compound; system; method; remark; result
C at the symmetric [1-210] tilt grain boundary with (10-11) boundary plane in hcp Ru; one impurity atom per 0.66 nm²; r2SCAN; this method missed its lab check; segregation energy at the most stable site, relative to an interstitial site in bulk Ru (negative = favorable segregation) -0.45 eV
N at the coincidence boundary between Ru (0001) and WC-prototype TaN (0001) terminated by Ta; one solute per 1.01 nm² of interface, lattice-matched at 16:13 surface cells with a 13.9° twist, mismatch strain of 2.2% and 2.2% taken up by TaN; PBEsol; "not checked against measurements; an idealized interface, with no sites tried inside the TaN"; segregation energy at the most stable site, relative to an interstitial site in bulk Ru (negative = favorable segregation) -3.03 eV
N at the coincidence interface of Ru(0001) with N-terminated TiN(111); one solute per 1.01 nm² of interface, lattice-matched at 16:13 surface cells with a 13.9° twist, mismatch strain of 0.3% and 0.3% taken up by TiN; PBEsol; "not checked against measurements; an idealized interface, with no sites tried inside the TiN"; segregation energy at the most stable site, relative to an interstitial site in bulk Ru (negative = favorable segregation) -0.38 eV
N at the coincidence interface of Ru(0001) with N-terminated wurtzite AlN(000-1); energetically preferred interstitial site, solute coverage of one atom per 0.76 nm², surface unit cells matched 4:3, relative rotation 30°, 0.5% and 0.5% strain on AlN; r2SCAN; "not checked against measurements; an idealized interface, with no sites tried inside the AlN"; E_seg relative to an interstitial site in bulk Ru (negative if bound) -0.59 eV